Calculated properties

Crystal  System  Functional  Remark  Result
the reaction AlH3Cl* → AlH3* + Cl* on Al-terminated Ni2Al3(10-11)  -  harmonic transition-state theory on optB88-vdW//rev-vdW-DF2  the same calculation in rev-vdW-DF2 missed its lab check on barriers  log10(kf/s⁻¹) at 200 °C 9.7; log10(kf/s⁻¹) at 300 °C 10.2; log10(kf/s⁻¹) at 400 °C 10.5; log10 of the backward rate constant in site⁻¹ s⁻¹ at 300 °C and unit coverages 8.1
the reaction CH3CH* → CH3C* + H* on Al/Cu-terminated η2-CuAl(001) (axes b < c < a)  -  harmonic transition-state theory on rev-vdW-DF2  this method missed its lab check on barriers  log10(kf/s⁻¹) at 200 °C -3.2; log10(kf/s⁻¹) at 300 °C -0.3; log10(kf/s⁻¹) at 400 °C 1.8; log10 of the backward rate constant in site⁻¹ s⁻¹ at 300 °C and unit coverages 3.1
CHC(O)CHC(O)O(ads) → CC(O)CHC(O)O(ads) + H(ads) on the Rh(100) surface  -  harmonic transition-state theory on rev-vdW-DF2  this method missed its lab check on barriers  log10(kf/s⁻¹) at 200 °C 7.5; log10(kf/s⁻¹) at 300 °C 8.6; log10(kf/s⁻¹) at 400 °C 9.3; log10 of the backward rate constant in site⁻¹ s⁻¹ at 300 °C and unit coverages 6.2
CH3CHCH* → CH3CCH* + H* on the Al-terminated NiAl(100) surface  -  harmonic transition-state theory on optB88-vdW//rev-vdW-DF2  the same calculation in rev-vdW-DF2 missed its lab check on barriers  log10(kf/s⁻¹) at 200 °C 10.2; log10(kf/s⁻¹) at 300 °C 10.7; log10(kf/s⁻¹) at 400 °C 11.1; log10 of the backward rate constant in site⁻¹ s⁻¹ at 300 °C and unit coverages 6.0
the reaction Al(CH3)2Cl* → Al(CH3)2* + Cl* on Al-terminated Al3Ta(110) precovered with 17.9 Ta per nm²  1.4 nm² cell  harmonic transition-state theory on RPBE//rev-vdW-DF2  a bond is so stretched that an adsorbate may be little more than its pieces; an adsorbed state may be short-lived; it may split as it lands; no saddle was found on the path; may be too fast, as any rise to the separated fragments isn't counted  log10(kf/s⁻¹) at 200 °C 10.2; log10(kf/s⁻¹) at 300 °C 10.8; log10(kf/s⁻¹) at 400 °C 11.3
elementary step Ir(CH2CHCH2)(CO)3* + O* → Ir(CH2CHCH2)(CO)2* + CO2* on Ir(211)  -  harmonic transition-state theory on r²SCAN+rVV10//rev-vdW-DF2  the same calculation in rev-vdW-DF2 missed its lab check on barriers  log₁₀(k1/s⁻¹), forward step, per site with θ = 1 for each adsorbed reactant, T = 200 °C 4.9; log₁₀(k1/s⁻¹), forward step, per site with θ = 1 for each adsorbed reactant, T = 300 °C 6.2; log₁₀(k1/s⁻¹), forward step, per site with θ = 1 for each adsorbed reactant, T = 400 °C 7.1; log10 of the backward rate constant in site⁻¹ s⁻¹ at 300 °C and unit coverages -4.2
decomposition of SiH3N(CH3)2* to SiH2N(CH3)2* + H* over silicon-terminated NiSi2(111) with preadsorbed nickel (15.6 atoms/nm²)  slab area 1.15 × 10⁻¹⁴ cm² per cell  harmonic transition-state theory on rev-vdW-DF2  this method missed its lab check on clean surfaces' barriers; may be too fast, as any rise to the separated fragments isn't counted  log10(kf/s⁻¹) at 200 °C 7.9; log10(kf/s⁻¹) at 300 °C 8.8; log10(kf/s⁻¹) at 400 °C 9.5; log10 of the reactive sticking probability at 300 °C 0.0
the reaction Al(EtCp)Cl* → AlCl* + (EtCp)* on Al/Ir-terminated IrAl(110)  -  harmonic transition-state theory on RPBE//rev-vdW-DF2  an adsorbate's ring lies on the surface, and has nearly left its metal  log10(kf/s⁻¹) at 200 °C 10.8; log10(kf/s⁻¹) at 300 °C 11.2; log10(kf/s⁻¹) at 400 °C 11.5
reaction OH* → H* + O* on Ru/Si-terminated CsCl-type RuSi(110) precovered with 10.3 O per nm²  slab area 0.97 × 10⁻¹⁴ cm² per cell  harmonic transition-state theory on rev-vdW-DF2  this method missed its lab check on clean surfaces' barriers; the surface itself rearranges; the layer rearranges into a lower form than its reference; the layer has a lower arrangement that the search missed; counts from the reactant's rearranged layer; may include a further rebuilding of the surface; the barrier may be too low, as DFT didn't follow the whole path  log10(kf/s⁻¹) at 200 °C 1.4; log10(kf/s⁻¹) at 300 °C 3.3; log10(kf/s⁻¹) at 400 °C 4.7
Ta(CH3O)2(NH3)* → Ta(CH3O)2(NH2)* + H* on the N-terminated ε-TaN(10-11) surface  -  harmonic transition-state theory on rev-vdW-DF2  this method missed its lab check on barriers  log10(kf/s⁻¹) at 200 °C 7.3; log10(kf/s⁻¹) at 300 °C 8.2; log10(kf/s⁻¹) at 400 °C 8.9; log10 of the backward rate constant in site⁻¹ s⁻¹ at 300 °C and unit coverages -4.2
reaction Ru(acac)2(CO)2* → Ru(acac)2(CO)* + CO* on Ru(10-15) precovered with 1.2 acac per nm²  1.69 nm² cell, acac: acetylacetonate  harmonic transition-state theory on r²SCAN+rVV10//rev-vdW-DF2  the same calculation in rev-vdW-DF2 missed its lab check on clean surfaces' barriers; may be too fast, as any rise to the separated fragments isn't counted  log10(kf/s⁻¹) at 200 °C 6.7; log10(kf/s⁻¹) at 300 °C 7.9; log10(kf/s⁻¹) at 400 °C 8.8
SiCH2CHCH2(ads) → CH2CHCH2(ads) + Si(ads) on CoSi2(110) (Co/Si termination)  -  harmonic transition-state theory on optB88-vdW//rev-vdW-DF2  the same calculation in rev-vdW-DF2 missed its lab check on barriers  log10(kf/s⁻¹) at 200 °C 4.3; log10(kf/s⁻¹) at 300 °C 5.8; log10(kf/s⁻¹) at 400 °C 6.8; log10 of the backward rate constant in site⁻¹ s⁻¹ at 300 °C and unit coverages 6.7
reaction Ti(N(CH3)2)3(Cp)* → Ti(cyclo[CCHCHCHCH])(N(CH3)2)3* + H* on Si-terminated C54-TiSi2(111) precovered with 3.3 N(CH3)2 per nm²  slab area 1.82 × 10⁻¹⁴ cm² per cell  harmonic transition-state theory on rev-vdW-DF2  this method missed its lab check on clean surfaces' barriers; the barrier may be far too high, as the top wasn't joined to the reactant; no saddle, as the path falls straight to the products; may be too fast, as any rise to the separated fragments isn't counted  log10(kf/s⁻¹) at 200 °C -6.2; log10(kf/s⁻¹) at 300 °C -3.0; log10(kf/s⁻¹) at 400 °C -0.7; log10 of the probability of reaction per impinging gas molecule at 300 °C, provided the layer does not block it -15.8
reaction Sc(Me-amd)Cp2* → Sc(Me-amd)(Cp)* + (Cp)* on Al/Sc-terminated Al3Sc(111) precovered with 6.9 H per nm²  2.03 nm² cell, Me-amd: N,N'-dimethylacetamidinate  harmonic transition-state theory on rev-vdW-DF2  this method missed its lab check on clean surfaces' barriers; the search may have missed a lower arrangement of the layer; the barrier may be far too high, as the top wasn't joined to the reactant; no saddle, as the path falls straight to the products; may be too fast, as any rise to the separated fragments isn't counted  log10(kf/s⁻¹) at 200 °C 4.2; log10(kf/s⁻¹) at 300 °C 5.4; log10(kf/s⁻¹) at 400 °C 6.2
reaction SiHCl3* → SiHCl2* + Cl* on Si-terminated MnP-type RhSi(011) (axes b < a < c) precovered with 7.6 Cl per nm²  slab area 1.58 × 10⁻¹⁴ cm² per cell  harmonic transition-state theory on rev-vdW-DF2  this method missed its lab check on clean surfaces' barriers; the layer rearranges into a higher form than its reference, and a lower one may exist; may be too fast, as any rise to the separated fragments isn't counted  log10(kf/s⁻¹) at 200 °C -9.3; log10(kf/s⁻¹) at 300 °C -5.6; log10(kf/s⁻¹) at 400 °C -3.1; log10 of the probability of reaction per impinging gas molecule at 300 °C, provided the layer does not block it -19.1
CH3CH(CH3)OH* → CH3CH(CH2)OH* + H* on ethylbenzene-precovered Mo(110) (1.7 molecules/nm²)  1.75 nm² cell, PhEt: ethylbenzene  harmonic transition-state theory on RPBE//rev-vdW-DF2  the search may have missed a lower arrangement of the layer; may be too fast, as any rise to the separated fragments isn't counted; the reactant is unbound in this method, so this means little  log10(kf/s⁻¹) at 200 °C 4.6; log10(kf/s⁻¹) at 300 °C 6.0; log10(kf/s⁻¹) at 400 °C 7.0
step Si(CH3)2* → SiCH3* + CH3* on the θ phase of CuAl2, (101) facet, Al/Cu-terminated  -  harmonic transition-state theory on RPBE//rev-vdW-DF2  -  log10(kf/s⁻¹) at 200 °C 1.2; log10(kf/s⁻¹) at 300 °C 3.0; log10(kf/s⁻¹) at 400 °C 4.4; log10 of the backward rate constant in site⁻¹ s⁻¹ at 300 °C and unit coverages 3.1
the reaction SiH3N(CH3)2* → N(CH3)2* + SiH3* on Si-terminated tetragonal WSi2(112) precovered with 18.5 W per nm²  1.24 nm² cell  harmonic transition-state theory on RPBE//rev-vdW-DF2  a pose with a barely broken bond is lower; an adsorbed state may be short-lived; it may split as it lands; the barrier may be too high, as the path starts above the reactants' lowest state; the layer is metastable; may be too fast, as any rise to the separated fragments isn't counted; further bonds break past the saddle  log10(kf/s⁻¹) at 200 °C 2.4; log10(kf/s⁻¹) at 300 °C 4.2; log10(kf/s⁻¹) at 400 °C 5.5
reaction Hf(CH3O)(MeCp)2(CH3)* + H* → Hf(CH3O)(MeCp)(CH3)* + MeCpH* on Si-terminated HfSi(210) (axes b < c < a)  MeCpH: 1-methylcyclopentadiene  harmonic transition-state theory on r²SCAN+rVV10//rev-vdW-DF2  the same calculation in rev-vdW-DF2 missed its lab check on barriers; the path may rise further; only an estimate, as no saddle converged  log₁₀(k1/s⁻¹), forward step, per site with θ = 1 for each adsorbed reactant, T = 200 °C -4.0; log₁₀(k1/s⁻¹), forward step, per site with θ = 1 for each adsorbed reactant, T = 300 °C -0.8; log₁₀(k1/s⁻¹), forward step, per site with θ = 1 for each adsorbed reactant, T = 400 °C 1.4; log10 of the backward rate constant in site⁻¹ s⁻¹ at 300 °C and unit coverages -6.5
reaction Ru(C6H6)(chd)* → Ru(C6H6)* + chd* on Al-terminated RuAl(100) precovered with 6.2 CH3 per nm²  1.61 nm² cell, chd: 1,3-cyclohexadiene  harmonic transition-state theory on optB88-vdW//rev-vdW-DF2  the same calculation in rev-vdW-DF2 missed its lab check on clean surfaces' barriers; the path may rise further; only an estimate, as no saddle converged; may be too fast, as any rise to the separated fragments isn't counted; further bonds break past the saddle  log10(kf/s⁻¹) at 200 °C -36.2; log10(kf/s⁻¹) at 300 °C -27.8; log10(kf/s⁻¹) at 400 °C -21.9; log10 of the probability of reaction per impinging gas molecule at 300 °C, provided the layer does not block it -37.2
CH3* → CH2* + H* over Ni/Si-terminated NiSi(111) already carrying 5.2 CH3/nm²  slab area 1.16 × 10⁻¹⁴ cm² per cell  harmonic transition-state theory on optB88-vdW//rev-vdW-DF2  the same calculation in rev-vdW-DF2 missed its lab check on clean surfaces' barriers  log10(kf/s⁻¹) at 200 °C 5.0; log10(kf/s⁻¹) at 300 °C 6.4; log10(kf/s⁻¹) at 400 °C 7.3
NbF5* + Si* → NbF4* + SiF* step on Si-terminated NbSi2(10-12) bearing a Si precoverage of 13.7 atoms per nm²  slab area 1.53 × 10⁻¹⁴ cm² per cell  harmonic transition-state theory on optB88-vdW//rev-vdW-DF2  the same calculation in rev-vdW-DF2 missed its lab check on clean surfaces' barriers; a ligand has nearly left the adsorbed molecule; the surface itself rearranges; the layer has a lower arrangement that the search missed; may be too fast, as any rise to the separated fragments isn't counted  log₁₀(k1/s⁻¹), forward step, per site with θ = 1 for each adsorbed reactant, T = 200 °C 7.4; log₁₀(k1/s⁻¹), forward step, per site with θ = 1 for each adsorbed reactant, T = 300 °C 8.4; log₁₀(k1/s⁻¹), forward step, per site with θ = 1 for each adsorbed reactant, T = 400 °C 9.1
elementary step Pt(CH2CHCH2)* + O* → Pt(CH2CHCH)* + OH* on Pt(111)  -  harmonic transition-state theory on rev-vdW-DF2  this method missed its lab check on barriers  log₁₀(k1/s⁻¹), forward step, per site with θ = 1 for each adsorbed reactant, T = 200 °C -0.3; log₁₀(k1/s⁻¹), forward step, per site with θ = 1 for each adsorbed reactant, T = 300 °C 2.0; log₁₀(k1/s⁻¹), forward step, per site with θ = 1 for each adsorbed reactant, T = 400 °C 3.7; log10 of the backward rate constant in site⁻¹ s⁻¹ at 300 °C and unit coverages 4.2
process Hf(NH2)F(a) → Hf(HF)(NH)(a) at the Hf/N-terminated HfN(100) surface  -  harmonic transition-state theory on r²SCAN+rVV10//rev-vdW-DF2  the same calculation in rev-vdW-DF2 missed its lab check on barriers; the path's real top is probably higher; probably too high; only an estimate, as no saddle converged; a reactant or product has no intact minimum  log10(kf/s⁻¹) at 200 °C -16.4; log10(kf/s⁻¹) at 300 °C -10.9; log10(kf/s⁻¹) at 400 °C -7.0
reaction Si2Cl6* → SiCl2SiCl3* + Cl* on Si-terminated IrSi(011) (axes b < a < c) precovered with 2.5 CH2CHCH2 per nm²  slab area 1.57 × 10⁻¹⁴ cm² per cell  harmonic transition-state theory on RPBE//rev-vdW-DF2  the barrier may be too high, as the path starts above the reactants' lowest state; may be too fast, as any rise to the separated fragments isn't counted; the reactant is unbound in this method, so this means little  log10(kf/s⁻¹) at 200 °C -7.1; log10(kf/s⁻¹) at 300 °C -3.7; log10(kf/s⁻¹) at 400 °C -1.3
elementary step Si3H8(ads) + Cl(ads) → SiH3SiH2SiH2(ads) + HCl(ads) on Si-terminated Mo3Si(110) at a precoverage of 8.9 Cl nm⁻²  slab area 1.35 × 10⁻¹⁴ cm² per cell  harmonic transition-state theory on r²SCAN+rVV10//rev-vdW-DF2  the same calculation in rev-vdW-DF2 missed its lab check on clean surfaces' barriers; the layer rearranges into a higher form than its reference, and a lower one may exist; the barrier may be too high, as the path starts above the reactants' lowest state  log₁₀(k1/s⁻¹), forward step, per site with θ = 1 for each adsorbed reactant, T = 200 °C -27.5; log₁₀(k1/s⁻¹), forward step, per site with θ = 1 for each adsorbed reactant, T = 300 °C -21.0; log₁₀(k1/s⁻¹), forward step, per site with θ = 1 for each adsorbed reactant, T = 400 °C -16.5
AlH2Cl* → AlH2* + Cl* on the Al-terminated D0₂₃ ZrAl3(110) surface  -  harmonic transition-state theory on r²SCAN+rVV10//rev-vdW-DF2  the same calculation in rev-vdW-DF2 missed its lab check on barriers  log10(kf/s⁻¹) at 200 °C 8.5; log10(kf/s⁻¹) at 300 °C 9.3; log10(kf/s⁻¹) at 400 °C 9.8; log10 of the backward rate constant in site⁻¹ s⁻¹ at 300 °C and unit coverages 10.7; log10 of the reactive sticking probability at 300 °C 0.0
the reaction Co(tmeda)(CH3)Cl* + H* → Co(tmeda)Cl* + CH4* on Al/Co-terminated CoAl(110)  tmeda: tetramethylethylenediamine  harmonic transition-state theory on rev-vdW-DF2  this method missed its lab check on barriers; the path's real top is probably higher; only an estimate, as no saddle converged; further bonds break past the saddle  log₁₀(k1/s⁻¹), forward step, per site with θ = 1 for each adsorbed reactant, T = 200 °C 1.3; log₁₀(k1/s⁻¹), forward step, per site with θ = 1 for each adsorbed reactant, T = 300 °C 3.6; log₁₀(k1/s⁻¹), forward step, per site with θ = 1 for each adsorbed reactant, T = 400 °C 5.2; log10 of the backward rate constant in site⁻¹ s⁻¹ at 300 °C and unit coverages -1.4
transfer of one iodine atom from SiI3* to the surface, leaving SiI2*, on O-modified CoSi(100) (Co/Si-terminated, 7.7 preadsorbed O/nm²)  slab area 1.17 × 10⁻¹⁴ cm² per cell  harmonic transition-state theory on optB88-vdW//rev-vdW-DF2  the same calculation in rev-vdW-DF2 missed its lab check on clean surfaces' barriers; the surface itself rearranges; the layer rearranges into a lower form than its reference; the layer has a lower arrangement that the search missed; the saddle has no imaginary mode on a rigid slab; counts from the reactant's rearranged layer  log10(kf/s⁻¹) at 200 °C 7.8; log10(kf/s⁻¹) at 300 °C 8.6; log10(kf/s⁻¹) at 400 °C 9.2